formula & space group & system & theory & remark & γ$_{surf}$ [J m-2] \\
\hline
MnPt$_6$Ni$_5$ & P2/m & (001) face, 6.5 Å thick film & PBEsol+SOC & - & 1.99 \\
iron indium selenide (FeIn$_2$Se$_4$) & I-42m & (101) face, 10.3 Å thick film & r2SCAN+rVV10 & doubtful: it includes the strain energy of another functional's geometry & 0.59 \\
NbPtCu & P-6m2 & (11-20) face, 10.8 Å thick film & MACE-MPA-0 (machine-learned potential) & - & 1.91 \\
Zr$_3$TiN$_4$ & I4/mmm & (100) face, 11.2 Å thick film & r²SCAN & - & 1.51 \\